compound	case	method	remark	result
clean (111) surface of copper	reaction Ru(EtCp)2 → C14H17Ru* + H* (by C-H scission; Ru(EtCp)2 = bis(ethylcyclopentadienyl)ruthenium) at a full inhibitor layer of ethanol (bound by EtOH → C2H5O* + ½ H2; 4.7 per nm²), 1.48 nm² supercell, gas pressure 10 Pa	transition-state theory on rev-vdW-DF2//r2SCAN+rVV10	not checked against measurements; an unconfirmed saddle; assumes that the H is carried off; the inhibitors move aside, over an unknown barrier; with estimated vibrations	log10 of the net rate per site in s⁻¹, ignoring competing reactions (150 °C) -14.1; log10 of the net rate per site in s⁻¹, ignoring competing reactions (250 °C) -11.5; log10 of the net rate per site in s⁻¹, ignoring competing reactions (350 °C) -9.7
reduced-density amorphous InGaZnO4 (ρ = 5.53 g cm⁻³)	O atom (bonded to 1 Ga and 2 Zn at 1.84 to 1.96 Å), pristine structure from quench run 1	HSE06 on r2SCAN geometries	such values missed their lab check; a learned potential made the glass	quadrupole coupling C_Q of ¹⁷O 4.40 MHz
a C dangling bond (backed by three Si, a C adatom over a second-layer C) near the interface of nitrided SiO2 on the polar faces of 4H-SiC	0.4 Å into the amorphous SiO2 from interface 1, the Si face, (0001), of 4H-SiC against nitrided SiO2	HSE06	one site in one model; this method missed its lab check; includes rebonding	vertical level above valence band of 4H-SiC (charge 0 to +1) 0.66 eV; relaxation energy after the vertical transition (charge 0 to +1) 1.87 eV; mass-weighted displacement ΔQ between the charge states (+1/0) 2.3 amu^½ Å
TiCl3(AsH3)⁺ + Cl + 2e⁻ channel in electron ionization of gaseous TiCl4(AsH3)	-	PBE0-D3(BJ)//ωB97X-D3(BJ)	not checked against measurements	thermochemical threshold energy at 0 K 10.80 eV